DFT results

According to r2SCAN, the (110) surface of beta-LiPb [Pm-3m] (22.7 Å film) (remark: doubtful) has a density of states within about 0.2 eV of the Fermi level of 0.315 states/eV per atom.

According to r2SCAN, a (0001)-oriented surface of ThCd₃ [P6₃/mmc, no. 194] (7.3 Å thick layer) (remark: doubtful) has a density of states within about 0.2 eV of the Fermi level of 0.751 states/eV per atom.

According to PBEsol, a (112̄0)-oriented surface of Ba₂N [R3̄m, no. 166] (7.9 Å thick layer) has a density of states within about 0.2 eV of the Fermi level of 0.418 states/eV per atom.

At the PW91 level, the (010) surface of CSi7 [Cm] (7.3 Å film) shows a density of states within about 0.2 eV of the Fermi level of 0.206 states/eV per atom.

According to PBEsol, a (311)-oriented surface of ThB₆ [Pm3̄m, no. 221] (3.7 Å thick layer) has a density of states within about 0.2 eV of the Fermi level of 0.435 states/eV per atom.

At the PBEsol level, a (100)-oriented surface of tetragonal ZrAl₃ (8.0 Å thick layer) shows a density of states within about 0.2 eV of the Fermi level of 0.546 states/eV per atom.

At the vdW-DF2 level, the (100) surface of TaNiAl2 [I-4m2] (7.6 Å film) shows a density of states within about 0.2 eV of the Fermi level of 0.826 states/eV per atom.

At the PBE level, a (100)-oriented surface of Ag₂PdSn [Pmmn, no. 59] (7.0 Å thick layer) shows a density of states within about 0.2 eV of the Fermi level of 0.382 states/eV per atom.

According to PW91, a (100)-oriented surface of NbWMoSi₆ [Fmm2, no. 42] (9.1 Å thick layer) has a density of states within about 0.2 eV of the Fermi level of 0.563 states/eV per atom.

According to PBE, TiNbCN [R3m, no. 160] has a density of states within about 0.2 eV of the Fermi level of 0.339 states/eV per atom.

According to PBEsol, a (100)-oriented surface of RuIr₂Si₆ [I4/mmm, no. 139] (5.9 Å thick layer) has a density of states within about 0.2 eV of the Fermi level of 0.521 states/eV per atom.

At the LDA level, a (110)-oriented surface of HfTiN₂ [P4/mmm, no. 123] (6.5 Å thick layer) shows a density of states within about 0.2 eV of the Fermi level of 0.436 states/eV per atom.